Simulation summary

aqueous cleavage of the Si-O bond of Si(OH)3-OH by HF with HCl, with 3 extra water molecules treated explicitly, 1 mol L⁻¹ preassembled etchant, via an associative pathway by ωB97M-V/C-PCM//B3LYP-D4 (remark: this method missed its lab check) => Gibbs energy of the reactant complex relative to the separated reactants (25 °C) 10.3 kJ/mol, Gibbs energy of the first transition state relative to the separated reactants (Si-F forms and H transfer, 25 °C) 60.8 kJ/mol, Gibbs energy of the first intermediate relative to the separated reactants (adduct, 25 °C) 31.9 kJ/mol, Gibbs energy of the second transition state relative to the separated reactants (2 H transfers, 25 °C) 41.7 kJ/mol, Gibbs energy of the second intermediate relative to the separated reactants (adduct, 25 °C) 16.2 kJ/mol, Gibbs energy of the third intermediate relative to the separated reactants (adduct, 25 °C) 14.9 kJ/mol
reaction of aqueous HF with Si(GeH<sub>3</sub>)F<sub>2</sub>-H (a cluster model of SiGe) that breaks the Si-H bond, associative attack at 1 molar etchant, with 3 more water molecules included explicitly by PBE0-D3(BJ)/SMD//B3LYP-D4 (remark: this method missed its lab check) => Gibbs energy of the reactant complex relative to the separated reactants (25 °C) 29.8 kJ/mol, Gibbs energy of the intermediate relative to the separated reactants (adduct, 25 °C) 16.7 kJ/mol, Gibbs energy of the second transition state relative to the separated reactants (Si-H breaks and H transfer, 25 °C) 50.3 kJ/mol, Gibbs energy of the product complex relative to the separated reactants (25 °C) -61.5 kJ/mol
the aqueous cleavage of the Zn-O bond of Zn(OH)(H2O)2-OGa(OH)2(H2O) (a cluster model of an oxide of In, Ga, Zn or Sn, such as IGZO or ITO) by acid hydrolysis with H3O⁺, 3 further explicit waters, etchant at 1 mol/L, hydrolysis by r²SCAN-D4/SMD//B3LYP-D4 (remark: this method missed its lab check; includes the metal's uptake of water; the metal may hold too few waters; forms with a further bridge, which can be much lower, were left out) => Gibbs energy of the reactant complex relative to the separated reactants (25 °C) -57.4 kJ/mol, Gibbs energy of the transition state relative to the separated reactants (Zn-O breaks, 25 °C) -40.8 kJ/mol, Gibbs energy of the product complex relative to the separated reactants (25 °C) -40.5 kJ/mol
B-O bond-breaking step in the etching of borosilicate glass by aqueous F⁻ (cluster model B(OH)<sub>2</sub>-OSi(OH)<sub>3</sub>), associative attack at 1 molar etchant, with 3 more water molecules included explicitly by PBE0-D3(BJ)/SMD//B3LYP-D4 (remark: this method missed its lab check) => Gibbs energy of the reactant complex relative to the separated reactants (25 °C) 1.6 kJ/mol, Gibbs energy of the first transition state relative to the separated reactants (B-F forms, 25 °C) 30.5 kJ/mol, Gibbs energy of the intermediate relative to the separated reactants (adduct, 25 °C) -0.2 kJ/mol, Gibbs energy of the second transition state relative to the separated reactants (B-O breaks, 25 °C) 64.9 kJ/mol, Gibbs energy of the product complex relative to the separated reactants (25 °C) 6.6 kJ/mol
Si–Ge bond oxidation by peracetic acid in water (SiH(GeH<sub>3</sub>)(SiH<sub>3</sub>)–GeH<sub>3</sub> cluster model of SiGe), 3 additional explicit water molecules, 1 M etchant, single-step oxidation by ωB97M-V/SMD//B3LYP-D4 (remark: this method missed its lab check) => Gibbs energy of the reactant complex relative to the separated reactants (25 °C) 22.3 kJ/mol, Gibbs energy of the transition state relative to the separated reactants (Si-O forms, Ge-O forms, Si-Ge breaks, O-O breaks and H transfer, 25 °C) 121.9 kJ/mol, Gibbs energy of the product complex relative to the separated reactants (25 °C) -390.3 kJ/mol
aqueous cleavage of the Si-H bond of SiH-H on an edge of a ten-atom cage cut from silicon and capped with H, as on a (100) face (a cluster model of silicon) by F⁻, associative attack at 1 molar etchant, with 3 more water molecules included explicitly by ωB97M-V/C-PCM//B3LYP-D4 (remark: this method missed its lab check) => Gibbs energy of the reactant complex relative to the separated reactants (25 °C) 40.1 kJ/mol, Gibbs energy of the first transition state relative to the separated reactants (Si-F forms, 25 °C) 53.6 kJ/mol, Gibbs energy of the intermediate relative to the separated reactants (adduct, 25 °C) 43.0 kJ/mol, Gibbs energy of the second transition state relative to the separated reactants (Si-H breaks and H transfer, 25 °C) 118.8 kJ/mol, Gibbs energy of the product complex relative to the separated reactants (25 °C) -20.2 kJ/mol
the aqueous cleavage of the Si-N bond of Si(NH2)3-N(CH3)2 (a cluster model of SiCN) by HF2⁻, 3 further explicit waters, etchant at 1 mol/L, associative path by LC-ωPBE-D3(BJ)/SMD//B3LYP-D4 (remark: this method missed its lab check) => Gibbs energy of the reactant complex relative to the separated reactants (25 °C) 5.3 kJ/mol, Gibbs energy of the first transition state relative to the separated reactants (Si-F forms, 25 °C) 24.7 kJ/mol, Gibbs energy of the intermediate relative to the separated reactants (adduct, 25 °C) -20.7 kJ/mol, Gibbs energy of the second transition state relative to the separated reactants (Si-N breaks, 25 °C) -9.5 kJ/mol, Gibbs energy of the product complex relative to the separated reactants (25 °C) -31.9 kJ/mol
HF<sub>2</sub>⁻-mediated Ge–Si bond scission in the SiGe model cluster GeH<sub>2</sub>(SiH<sub>3</sub>)-SiH<sub>3</sub> in water, direct mechanism with no adduct intermediate, 3 additional explicit waters, etchant concentration 1 mol/L by ωB97M-V/SMD//B3LYP-D4 (remark: this method missed its lab check) => Gibbs energy of the reactant complex relative to the separated reactants (25 °C) 28.0 kJ/mol, Gibbs energy of the transition state relative to the separated reactants (Ge-F forms, Ge-Si breaks and H transfer, 25 °C) 159.7 kJ/mol, Gibbs energy of the product complex relative to the separated reactants (25 °C) 20.4 kJ/mol
the aqueous cleavage of the B-O bond of B(OH)2-OB(OH)2 (a cluster model of B2O3) by HF with H3O⁺, 3 further explicit waters, etchant at 1 mol/L, its parts already together, associative path by PBE0-D3(BJ)/SMD//B3LYP-D4 (remark: this method missed its lab check) => Gibbs energy of the reactant complex relative to the separated reactants (25 °C) 27.4 kJ/mol, Gibbs energy of the first transition state relative to the separated reactants (B-F forms and 3 H transfers, 25 °C) 52.9 kJ/mol, Gibbs energy of the first intermediate relative to the separated reactants (adduct, 25 °C) 15.0 kJ/mol, Gibbs energy of the second intermediate relative to the separated reactants (adduct, 25 °C) 25.0 kJ/mol, Gibbs energy of the third transition state relative to the separated reactants (B-O breaks, 25 °C) 35.7 kJ/mol, Gibbs energy of the product complex relative to the separated reactants (25 °C) 10.3 kJ/mol
HCl-induced splitting of the Si–N bond in a water-solvated silicon nitride cluster (Si(NHSiH<sub>3</sub>)<sub>3</sub>-NH<sub>2</sub>), with 3 extra water molecules treated explicitly, 1 mol L⁻¹ preassembled etchant, via an associative pathway by r²SCAN-D4/SMD//B3LYP-D4 (remark: this method missed its lab check) => Gibbs energy of the reactant complex relative to the separated reactants (25 °C) -31.3 kJ/mol, Gibbs energy of the first transition state relative to the separated reactants (Si-Cl forms, 25 °C) 19.2 kJ/mol, Gibbs energy of the intermediate relative to the separated reactants (adduct, 25 °C) 5.8 kJ/mol, Gibbs energy of the second transition state relative to the separated reactants (Si-N breaks, 25 °C) 30.7 kJ/mol, Gibbs energy of the product complex relative to the separated reactants (25 °C) 3.9 kJ/mol
solution-phase Si-Si bond oxidation of Si(SiH<sub>3</sub>)F<sub>2</sub>-SiH<sub>3</sub> (Si cluster model, oxidizer: H<sub>2</sub>SO<sub>5</sub>, solvent: water), stepwise oxidation by 1 molar preassociated etchant with 3 added explicit waters by ωB97M-V/SMD//B3LYP-D4 (remark: this method missed its lab check; a structure keeps a stray imaginary mode) => Gibbs energy of the reactant complex relative to the separated reactants (25 °C) 21.7 kJ/mol
HBr-mediated Ga–P bond scission in the GaP model cluster GaCl<sub>2</sub>(H<sub>2</sub>O)-PH<sub>2</sub> in water, 3 additional explicit water molecules, 1 M preassociated etchant, incoming ligand binds to the metal first by LC-ωPBE-D3(BJ)/SMD//B3LYP-D4 (remark: this method missed its lab check; includes the metal's uptake of water; the metal may hold too few waters) => Gibbs energy of the reactant complex relative to the separated reactants (25 °C) 9.0 kJ/mol, Gibbs energy of the first transition state relative to the separated reactants (H transfer, 25 °C) 26.6 kJ/mol, Gibbs energy of the first intermediate relative to the separated reactants (with the bond whole and no new group other than water on the metal, 25 °C) -8.1 kJ/mol, Gibbs energy of the second transition state relative to the separated reactants (Ga-Br forms, 25 °C) 5.0 kJ/mol, Gibbs energy of the second intermediate relative to the separated reactants (with the bond whole and a new group other than water on the metal, 25 °C) -18.1 kJ/mol, Gibbs energy of the product complex relative to the separated reactants (25 °C) -33.5 kJ/mol